Computed values

monoclinic Mo1 Ti4 [P21/m, No. 11], (001) surface plane, 8.0 Å thick film by SevenNet-0 (machine-learned potential) (remark: doubtful) -> surface energy 1.92 J/m2
orthorhombic Al1 Ga2 Sr1 [Pnma, No. 62], (001) surface plane, 5.7 Å thick film by PET-MAD-S 1.6 (machine-learned potential) -> surface energy 0.85 J/m2